the reaction SiH3* → SiH2* + H* on Pt(111) / rev-vdW-DF2 (remark: the saddle is mainly another motion than the bond's breaking) / stretched Si-H bond length in the TS geometry (bond breaking): 1.50 Å / rigid-slab imaginary frequency at the first-order saddle point, given as a positive number: 45 1/cm / Bader charge on the adsorbate in the transition state (net): 0.57 e / ΔE_ZPE‡ for the forward reaction: -0.01 eV
clean TiN(100), Si atom (in Cl3Si; bonded to 3 Cl, and to Ti of the surface; one of 2 alike) of the adsorbed product of the step Si2Cl6 → SiCl3* + SiCl3* (SiCl3 = trichlorosilyl), coverage 0.86 × 10¹⁴ cm⁻² / r²SCAN ΔSCF on r²SCAN+rVV10 geometries (remark: its lab check passed, but had no case like this; the product may have lower forms) / Si 2p3/2 binding energy (referenced to the Fermi level, calibrated to one measured line): 101.96 eV
H interstitial in amorphous In-La-O (In:La = 5:1), q = -1, O–H group with O–In = 2.12, 2.28 Å, O–La = 2.70 Å, H···O = 1.89 Å to the next O / r²SCAN (remark: a learned potential made the glass; this method's wavenumbers just missed their lab check) / O-H stretching vibration wavenumber without anharmonic correction: 3504 1/cm / O-H bond length: 0.975 Å / net atomic charge of H from Bader analysis: 0.56 e
the reaction SiHCl3* → SiHCl2* + Cl* on Si-terminated MnP-type RhSi(011) (axes b < a < c) precovered with 20.2 Rh per nm², 1.58 nm² cell / RPBE//rev-vdW-DF2 (remark: the saddle is mainly another motion than the bond's breaking) / activation energy of the reverse reaction from the separately adsorbed products: 2.70 eV / apparent activation barrier, referenced to the gas-phase reactant: 0.59 eV